N_O + H near the interface of amorphous SiO$_{2}$ on amorphous InGaZnO$_{4}$, z = 6.5 Å into amorphous InGaZnO$_{4}$, with z = 0 at interface 1 by hybrid DFT (HSE06) (remark: one site in one model) → net spin moment (charge state 0) 0.00 μB
N vacancy with added H near the interface of Si$_{3}$N$_{4}$ on the polar faces of GaN, 1.5 Å deep in a-Si$_{3}$N$_{4}$ on Ga-face GaN (0001), interface 1 by hybrid DFT (HSE06) (remark: one site in one model; the passivant doesn't stay bonded at the defect; the defect moves or rebonds away from this site) → net spin moment (charge state +1) 1 μB, length of the H atom's shortest bond, to N (charge state +1) 1.022 Å, intrinsic atomic orbital (IAO) charge of the H atom (charge state +1) 0.31 e, largest Hirshfeld spin of one atom, on Ga (charge state +1) 0.44 μB
Ge on Si's site near the interface of pseudomorphic Si0.5Ge0.5 on Si(001), 2.0 Å into the Si from interface 1, at a site bonded to 4 Si by hybrid DFT (HSE06) (remark: one site in one model) → net spin moment (charge state 0) 0.00 μB, length of the Ge atom's shortest bond, to Si (charge state 0) 2.393 Å, intrinsic atomic orbital (IAO) charge of the Ge atom (charge state 0) -0.09 e
near-interface V_N–H defect in the Al$_{2}$SiO$_{5}$/GaN(0001) stack, depth 0.8 Å in the GaN, N-polar (000-1) face against Al$_{2}$SiO$_{5}$, interface 2 by hybrid DFT (HSE06) (remark: one site in one model; its depth differs with its charge) → net spin moment (charge state 0) 0.00 μB, length of the H atom's shortest bond, to Si (charge state 0) 1.451 Å, intrinsic atomic orbital (IAO) charge of the H atom (charge state 0) -0.22 e